r²SCAN gives monoclinic (P21/c) Hf0.5Zr0.5O2 with Sn on 12.5% of the cation sites (stress-free, one quasi-random Hf14Zr14Sn4O64 cell) (remark: not checked against measurements) a mean optical dielectric constant of 4.66.
PBE0-D3(BJ) gives gaseous Co(acac)2 (acac: acetylacetonate) an energy of the doublet relative to the quartet of 52.7 kJ/mol.
ωB97X-D3(BJ) predicts that gaseous ZrCpCl⁺ (doublet, cation of: chloro(cyclopentadienyl)zirconium) has a zero-point energy EZP of 2.324 eV.
r²SCAN+rVV10 predicts that the reaction Si-N + NH3 → Si-NH2 + H-N of one molecule with one Si-N bond in Si46N32C26H28 model of a-SiCN:H at 21 at% H (at one 1.79 Å bond picked for a low transition state and for a low product, with the attacked Si bonded to 1 H and 3 N, and the leaving N to 3 Si at angles of 89° and 120° to the bond) (remark: this method missed its lab check on reaction energies; the glass is a bond-switching model; this glass's gap and easiest reactions may be those of defects; the molecule falls apart with next to no barrier) has a reaction Gibbs energy at 25 °C and 1 bar partial pressure of each gas of -0.63 eV, a reaction Gibbs energy at 400 °C and 1 bar partial pressure of each gas of -0.02 eV and a reaction Gibbs energy at 900 °C and 1 bar partial pressure of each gas of 0.74 eV.
r²SCAN+rVV10 predicts that a C atom (in C9H17HfN2O3; bonded to H, O and 2 C; one of 2 alike) of the adsorbed product of the step O-Hf(C5H5)(NMe2)2* + O3 → O-Hf(NMe2)2(C5H5O3)* (earlier: HfCp(NMe2)3 binds at O-H and loses NMe2 as HNMe2) on OH-terminated m-HfO2(-111) (terminal OH: 2.3 nm⁻², bridging OH: 2.3 nm⁻²) (coverage 0.76 per nm²) (remark: the product may have lower forms) has a d(C–H) of 1.09 Å, a d(C–O) of 1.44 Å, a shortest C–C bond length of 1.51 Å, a d_max(C–C) of 1.57 Å and a height above the topmost non-hydrogen atom of the adsorbate-free surface of 2.6 Å.
LAK + Boltzmann transport with a constant mean free path gives tetragonal HfNi4As2 (#136) (r2SCAN structure) (remark: the same calculation in r2SCAN missed its lab check) a Hall carrier density at 295 K from the absolute value of the average Hall coefficient of 10.6 ×10²² cm⁻³ and a μ_Hall/ℓ (T = 295 K, MFP ℓ in nm) of 0.485 cm²/Vs.
optB88-vdW//rev-vdW-DF2 predicts that the surface reaction MoOCl3(ads) + AlH2(ads) → AlH2Cl(ads) + MoOCl2(ads) on Mo(110) (remark: this method puts whole depositions too far uphill) has a ΔE of reaction with adsorbates at infinite separation of -0.20 eV.
ωB97M-V with measured sublimation enthalpies and rev-vdW-DF2's formation energy of the solid predicts that the reaction Co(iPr-dad)2(g) + 2 SiH3CH3(g) → CoSi2(s) + 8/3 CH3CCH(g) + 2 CH3CN(g) + 2 C2H4(g) + 2 HCN(g) + 26/3 H2(g) (iPr-dad: 1,4-diisopropyl-1,4-diazabutadiene) (remark: this method missed its lab check) has a 298 K reaction enthalpy of 10.50 eV.
r²SCAN gives the Ta_Cu-B_i pair in cubic copper (#225) (108-site supercell, 2.44 Å apart, sharing 3 host neighbours, B beside 6 Cu) a closest B-Cu contact of 1.94 Å.
RPBE on rescaled r²SCAN geometries gives the Mo-N pair (Mo on Al's site and interstitial N) in Al (Fm-3m) (108-site supercell, 3.50 Å apart, sharing 2 host neighbours, N beside 4 Al) (remark: not checked against measurements; takes r2SCAN's k-mesh correction, which is too large for this functional; the interaction reaches far, so further shells and periodic images may matter; may not be converged with the k-mesh) an Eb (positive if bound) of -0.062 eV.
optB88-vdW//r²SCAN+rVV10 gives RuO4 adsorbed on a full inhibitor layer of butyltrihydroxysilane (bound by Si(nBu)(OH)3 + NH2* → SiC4H11O3* + NH3; 3.4 per nm²) on a-Si3N4 with 4.3 NH2/nm² and 4.3 NH/nm² (1.16 nm² cell) (remark: not checked against measurements; one patch of a glass that a learned potential made; the slab has a lower form) an energy of molecular adsorption, with negative values meaning bound of -0.53 eV.
scalar-relativistic Hartree-Fock gives a neutral Kr atom interacting with a neutral Lu atom in vacuum (lowest electronic state found, relative to the separate atoms) (remark: not checked against measurements) a V(r = 0.8 Å) of 533.6 eV, a V(r = 0.9 Å) of 336.3 eV, a V(r = 1 Å) of 218.1 eV, a V(r = 1.1 Å) of 145.5 eV, a V(r = 1.2 Å) of 99.19 eV and a V(r = 1.3 Å) of 69.37 eV.
r²SCAN gives ordered B-for-Al substitution (1 per 4 Al sites) in aluminum nitride (#186) (wurtzite structure, neutral Al3BN4 cell of symmetry P3m1, B fills whole (0001) planes, in tension along [0001], other stresses relaxed) (remark: not checked against measurements; earlier instabilities weren't tested) a theoretical tensile strength, taken at the first true-stress peak of 51.6 GPa, a nominal tensile strain at the stress maximum of 15 % and an ideal tensile strength change (σ_alloy − σ_host)/σ_host of 20.7 %.
LAK on r²SCAN geometries gives aluminum-doped 4H-SiC (P6_3mc) containing 1.0×10²¹ cm⁻³ of substitutional Al_C (2.08% of that sublattice) (periodic array of neutral dopants, site beside 4 Si (hexagonal), at the undoped r2SCAN lattice, site symmetry 3m, no spin-orbit coupling) (remark: not checked against measurements; another form is close in energy, and other methods may prefer it; the valence band edge is ill-defined) a doping-induced shift of the lowest level of the split valence band edge (majority spin) of -0.201 eV, a weight of the valence band maximum (VBM) state in its lowest split level, majority spin of 72 %, a ΔE on doping, 2nd-lowest split VBM level (majority spin) of 0.958 eV and a majority-spin spectral weight of the second-lowest VBM sublevel of 22 %.
ωB97X-D3(BJ) predicts that the reactant complex of the gas-phase protolysis MoH2Cp2 + HI → MoHCp2I + H2 (singlet) has an interatomic distance for the H-H bond made in the reaction of 1.64 Å and a H–H Mayer bond order (bond formed in the reaction) of 0.05.
ωB97M-V//ωB97X-D3(BJ) gives electron attachment to an isolated SiF3(OCH2CF3) molecule with dissociation into neutral SiF3 and the OCH2CF3⁻ anion (remark: not checked against measurements) a thermochemical reaction threshold ΔE(0 K) of 2.94 eV.